Q: What does r²SCAN give for a slab model of the (110) surface of RuNiAl2 (around 10 Å in thickness)?
A: The density of states within about 0.2 eV of the Fermi energy is 0.471 states/eV per atom.

Q: What does PBEsol give for the (110) surface of AuCu2Sn3 in C2/m (4.1 Å film)?
A: The density of states within about 0.2 eV of the Fermi energy is 0.486 states/eV per atom.